First-principles data

GaCdSbS (R3m, rhombohedral) by r2SCAN, of the electrons alone, at long wavelengths → birefringence 0.240, refractive index 3.030